DFT results

a-InGaZnO₄ (low density, 5.53 g/cc), H atom (neighbours Zn at 1.63 Å (which has 4 O), In at 1.98 Å (4 O); nearest O at 2.49 and 2.56 Å) at interstitial H (charge -1; as H on metal; nearest metals Zn at 1.6 Å, In at 2.0 Å, Zn at 3.2 Å, Zn at 3.3 Å and In at 3.7 Å); LAK on r2SCAN geometries (remark: such values missed their lab check, which had only other elements; a learned potential made the glass; usually not the lowest form at this charge); ²H quadrupole coupling constant C_Q: 0.051 MHz; EFG asymmetry parameter η: 0.59